PET-OMat-S (machine-learned potential) predicts that VMo3N4 (space group P-6m2) has a bulk modulus of 349 GPa.